Calculated properties

formula	symmetry	system	functional	distance from Hf to its nearest atom (on the site nearest the fault plane) [Å]	distance from Hf to its nearest atom (far from the fault) [Å]	relaxation volume (far from the fault) [Å³]
aluminium (Al)	Fm$\bar{3}$m	Hf substituting for Al at the unstable stacking fault for 1/6[11$\bar{2}$] slip on (111)	r2SCAN meta-GGA	2.802	2.854	7.3